* B:HfO2 in the non-polar Pbcn phase, with B on 12.5% of cation sites and compensating V_O on 3.12% of O sites, zero pressure, one Hf28B4O62 SQS: HSE06 on r²SCAN+rVV10 geometries (remark: not checked against measurements) ΔE vs. Pca2_1 49.2 meV per formula unit